DFT results

crystal	space group	system	functional	remark	calculated Eg [eV]
RuRhCoAl	P3m1	-	PBEsol+DMFT	-	0.00
ZnBa₂	-	slab model of the (110) surface, ~12 Å thick, outermost Ba replaced by Ca	HSE12	-	0.00
ZrCo4Ge6	I-42m	(001) surface, 8.5 Å film	r2SCAN meta-GGA	-	0.00
PdNiSr₂Se₄	No. 12	-	B1WC	doubtful	1.06
Co₅MnPdFe₂	No. 8	-	HSE06 hybrid DFT	-	0.00
Zn₂CdMg₂Te₅	No. 119	(100) surface plane, 8.9 Å thick layer	HSE03	-	2.48
Cu₃TlSe₂	No. 12	(100) surface plane, 13.8 Å thick layer	HISS+SOC	-	1.06
Ni₂YMgSi₂	No. 164	(101̄0) surface plane, 10.5 Å thick layer	HSE06 hybrid DFT	-	0.00